{"formula": "YLu3Zr2P6", "sg": "Amm2", "case": "-1.5% biaxial strain in the (010) plane", "xc": "r2SCAN meta-GGA", "longest Lu bond length in the first coordination shell [Å]": 2.739, "out-of-plane strain normal to (010) [%]": 0.355}
{"formula": "LuScTe2BrCl", "sg": "Pmm2, #25", "case": "-3% biaxial strain in the (001) plane", "xc": "HSE06+D3", "longest Lu bond length in the first coordination shell [Å]": 3.004, "out-of-plane strain normal to (001) [%]": 1.442}